DFT results

GaAlS3 [Pnma], (010) surface, 5.3 Å film by HISS => calculated energy band gap 3.77 eV
Cl3Co, neutral Co vacancy in a sheet, calculated in a cell of 32 atoms by mBEEF => total magnetic moment per cell 7 μ_B, maximum local spin moment 2.836 μ_B
CoCu4Hf4Ir3Sc4 [#215] by PET-OMat-S (machine-learned potential) => shear modulus (VRH average) 48.35 GPa, polycrystalline Young's modulus (Hill) 130.1 GPa, highest zone-center phonon frequency of the computed cell 254.3 1/cm, mixing enthalpy with respect to F-43m ScHfIrCu and F-43m ScHfCoCu 1.739 meV atom⁻¹, νH 0.345, vL (polycrystal) 4.323 km/s
GaMgN3Sn [#9], neutral Ga-on-Mg antisite, 36-atom host supercell, chemical potentials taken from the elemental phases by r²SCAN+D3(BJ)-ATM+SOC (remark: doubtful: it includes the strain energy of another functional's geometry) => formation energy 2.01 eV
GeTaTi [#139], substitutional Nb on the Ta site, on 1 of 10 sublattice sites by DFT (LDA) => DOS near EF (about ±0.4 eV) 0.636 states/eV per atom
CuMgP [#129] by DFT-PBEsol => E_f -0.45 eV/atom
MgLa2Al7 [P-4m2], Ga substituting for Al (site 1 of 5), 1 in 28 by DFT-HSE06 => DOS near EF (about ±0.4 eV) 0.394 states/eV per atom
AgLa3O6 [#10] by r²SCAN+D3(BJ)-ATM => calculated min. direct gap 1.589 eV
V8Au [I4/mmm], (101) surface, 11.6 Å film by DFT-r2SCAN => DOS near EF (about ±0.2 eV) 1.167 states/eV per atom
Ti2Cr2C3N [R-3m], (11-20) surface, 4.4 Å film by DFT-r2SCAN => average nearest-neighbor distance 1.971 angstrom, geometric slab thickness excluding atomic radii 3.086 angstrom, shortest interatomic contact 1.902 angstrom
CaLa2Ag6 [P6/mmm], neutral Ag vacancy, 27-atom cell by DFT-HSE06 => DOS near EF (about ±0.4 eV) 0.581 states/eV per atom
Ge2Si5C [P3m1], neutral C-on-Si antisite (site 4 of 5), 32-atom cell by BEEF-vdW => DOS near EF (about ±0.4 eV) 0.084 states/eV per atom
ClO3Tl [#160] by DFT-r2SCAN => calculated energy band gap 4.86 eV
GaMo2W [#131] by PET-OMAD-S (machine-learned potential) => mean atomic volume 14.9 Å^3/atom
C2Ge2Si3Sn [#156], neutral Ge vacancy (site 2 of 2), calculated in a cell of 32 atoms by DFT (LDA) => DOS near EF (about ±0.4 eV) 0.171 states/eV per atom
WRuPdSi3 [Pmm2] by OFR2 => DOS near EF (about ±0.4 eV) 0.233 states/eV per atom
Ba2CuLiP2 [#187] by DFT-r2SCAN => hole eff. mass (directional harmonic avg.) 0.225 m₀
GePtTe [#198], (001)-oriented surface, 9.4 Å slab by PET-OMat-S (machine-learned potential) => γ_surf 0.65 J m⁻²
Se3Y2 [#167], (10-11)-oriented surface, 11.7 Å slab by DFT-HSE06 => average nearest-neighbor distance 2.736 angstrom, geometric slab thickness excluding atomic radii 11.13 angstrom, shortest interatomic contact 2.657 angstrom
La3NiPt2Sn3 [#189], (10-10)-oriented surface, 13.1 Å slab by DFT-PBEsol => DOS near EF (about ±0.2 eV) 0.518 states/eV per atom
CdHg2S3 [Cmc21], (100) surface, 18.6 Å film by DFT-r2SCAN => average nearest-neighbor distance 2.497 angstrom, geometric slab thickness excluding atomic radii 16.74 angstrom, shortest interatomic contact 2.355 angstrom
CdMgO6Zn4 [#12], (100)-oriented surface, 6.5 Å slab by DFT-r2SCAN => average nearest-neighbor distance 2.152 angstrom, geometric slab thickness excluding atomic radii 4.577 angstrom, shortest interatomic contact 2.068 angstrom
Al2NiTa [#123], (110)-oriented surface, 8.0 Å slab by DFT (LDA) => calculated energy band gap 0.00 eV
GaTeY2 [#63] by HISS => DOS near EF (about ±0.2 eV) 0.456 states/eV per atom
AlIn2GaSe2S2 [Cm] by PET-MAD-S 1.6+D3(BJ) (machine-learned potential) (remark: doubtful: the cell and its end members may not have kept one structure) => mixing enthalpy with respect to Cm In3GaSe2S2 and Cm Al3GaSe2S2 -4.369 meV atom⁻¹
BaNi9Sc2 [#166], substitutional Lu on the Sc site, 12.5% Lu doping by SOGGA (remark: doubtful) => total magnetic moment per cell 3.497 μ_B
Ir4Nb5Rh [#123] by DFT-HSE06 => DOS near EF (about ±0.2 eV) 0.691 states/eV per atom
In3GaTe4 [Cmmm], Hg substituting for Ga, 1 in 4 by vdW-DF2 => DOS near EF (about ±0.4 eV) 0.411 states/eV per atom
Tl4ZrTe4 [C2/m], (110) surface, 4.0 Å film by HISS+SOC => VBM depth below vacuum 4.57 eV
AlB2-type B2Y, substitutional Cd on the Y site, on 1 of 8 sublattice sites by DFT-r2SCAN => substitution energy E_sub 3.03 eV
Al4As4GaP [#44] by DFT (LDA) => hole eff. mass (directional harmonic avg.) 0.216 m₀
Sc3AsS2 [Immm], neutral As interstitial, 30-atom cell by rMS-RPBEl => DOS near EF (about ±0.4 eV) 0.398 states/eV per atom